Nb [Im-3m], (001) surface, 14.7 Å film by PBEsol → E_vac − EF 3.70 eV; vs experimental value: work function 4.02 eV (bcc, single crystal, (001) face)
zinc-blende GaSb [F-43m] by PBE → unit-cell edge length a 6.215 Å, density ρ 5.298 g cm⁻³, nearest-neighbor distance averaged over all atoms 2.691 Å, mean Sb–neighbor distance (4 nearest neighbors) 2.691 Å; vs experimental value: a = 6.095 Å (zincblende), density 5.61 g/cm³ (300 K)
Ce2NAs [R-3m] by PBEsol (remark: doubtful) → mean density of states in a window of roughly ±0.2 eV centred on EF 1.393 states/eV per atom
AlGaAs2 [Cm], (010) surface, 7.9 Å film by r²SCAN → CBM depth below vacuum 3.73 eV
Bi4Sb2Te9 [Cm] by PBE+D3(BJ) → mean interlayer spacing ⟨d⟩ 10.06 Å
BiAu2In [P-6m2], (11-20)-oriented surface, 8.8 Å thin film by r²SCAN → calculated E_gap 0.00 eV
NbScC2 [R-3m], (10-10)-oriented surface, 5.5 Å thin film by PBEsol → nearest-neighbor distance averaged over all atoms 2.049 Å, z_max − z_min of the slab's atomic positions 4.478 Å, smallest interatomic separation 1.940 Å
GaTe, atomically thin sheet by HSE06 → calculated width of the largest electronic gap close to EF 2.327 eV, calculated highest occupied to lowest unoccupied eigenvalue gap 2.327 eV
ThCr2Si2-type Rh2BaAs2 [I4/mmm], (101)-oriented surface, 11.5 Å thin film by r²SCAN → mean density of states in a window of roughly ±0.2 eV centred on EF 0.468 states/eV per atom
Ge2CO2 [I-4m2], neutral Ge-on-C antisite, 25-atom cell, from the pure elements by vdW-DF-cx (remark: doubtful: it includes the strain energy of another functional's geometry) → energy of formation 2.81 eV
In2SeS [R3m], atomically thin sheet, 4-layer stack by r²SCAN (remark: doubtful) → CBM depth below vacuum 4.94 eV
InCuAg2 [I-4m2] by PBE+D3(BJ) → mean density of states in a window of roughly ±0.2 eV centred on EF 0.288 states/eV per atom, average band velocity magnitude at EF 12.45 10⁵ m/s
InGaAl2O6 [R3] by PBE → calculated width of the largest electronic gap close to EF 2.875 eV, calculated highest occupied to lowest unoccupied eigenvalue gap 2.875 eV
α-NaAlO2 [R-3m], Ga substituting for Al, 1 in 16 by PBE (remark: doubtful: it includes the strain energy of another functional's geometry) → substitution energy 3.01 eV
TaGe2 [P6_222], (0001)-oriented surface, 9.0 Å thin film by PBE → E_vac − EF 4.31 eV
TiSnPb2O6 [I4/m] by PBE → enthalpy of formation -1.84 eV per atom